Calculated properties

Task: estimate the DFT (PBEsol) result for MgKP (P4/nmm) (biaxially strained by -4.5% in the (110) plane, cell otherwise fixed).
Answer: lowest zone-center optical phonon frequency (negative if imaginary) 109.9 cm^-1, one-third of the trace of the high-frequency dielectric tensor 6.040 and mean long-wavelength refractive index 2.458

Task: estimate the PET-OMat-S (machine-learned potential) result for CuCo (C2/m) ([100] axis strained uniaxially by -0.8%).
Answer: atomic volume 11 Å^3/atom

Task: estimate the PBE+D3(BJ) result for Se (Pmma) (+3% biaxial strain in the (001) plane) (remark: doubtful: it relaxed to a cell whose proportions differ from the given one's by over 8%).
Answer: DOS near E_F (about ±0.2 eV) 0.493 states/eV per atom, Fermi-surface average of v_F 11.33 10⁵ m/s, energy difference ΔE with respect to the unstrained lattice 12.44 meV/atom and ⟨σ_∥⟩ (tension positive) 2.820 GPa

Task: estimate the HSE06 hybrid DFT result for spinel Y2CdS4.
Answer: calculated bandgap 2.1 eV

Q: What does DFT-LDA give for AgPdCs2F6 (Fm-3m)?
A: The atomic volume is 16 Å^3/atom.

Task: estimate the optB86b-vdW result for CuPt-ordered In0.5Ga0.5P.
Answer: atomic volume 23 Å^3/atom

Q: What does DFT (PBEsol) give for ordered GeS0.5Se0.5 (R-3m)?
A: The polycrystalline shear modulus in the Voigt-Reuss-Hill approximation is 50.81 GPa, the Hill-averaged Young's modulus is 122.3 GPa, the single-crystal elastic constant C11 is 132.8 GPa, the single-crystal elastic constant C12 is 28.39 GPa, the single-crystal elastic constant C13 is 46.00 GPa and the single-crystal elastic constant C33 is 113.0 GPa.

Q: What does DFT (PBEsol) give for MgSeO4 (Cmcm) (in the unit cell of MgSO4)?
A: The calculated minimum direct energy gap is 3.201 eV.

In experiments on Fe (Im-3m), the shear modulus is 81.6 GPa (293 K, soft), the Young's modulus is 210 GPa (99% Fe) and the C11 is 241 GPa (α, 298 K).
Task: estimate the DFT (PBEsol) result for alpha-Fe.
Answer: DOS near E_F (about ±0.2 eV) 0.939 states/eV per atom, Fermi-surface average of v_F 4.112 10⁵ m/s, electron spin polarization in an energy window around E_F 46.69 %, polycrystalline shear modulus in the Voigt-Reuss-Hill approximation 101.9 GPa, Hill-averaged Young's modulus 265.4 GPa and single-crystal elastic constant C11 320.6 GPa

Q: What does HSE06 hybrid DFT give for a sheet of Pb4AgO4Cl (isotropic in-plane strain of -0.5%)?
A: The ionization potential is 6.4 eV.

Task: estimate the DFT (PBEsol) result for a sheet of FeBr2 (isotropic in-plane strain of +2%).
Answer: mean NN distance 2.588 Å, z_max − z_min of the atomic positions 2.930 Å, shortest Fe–X distance (X in the first shell) 2.588 Å and maximum first-shell bond length around iron 2.588 Å

Task: estimate the PW91 result for LaSb5O12 (R-3m) ((0001) in-plane biaxial strain of +2.4%).
Answer: energy difference ΔE with respect to the unstrained lattice 10.87 meV/atom and ⟨σ_∥⟩ (tension positive) 4.982 GPa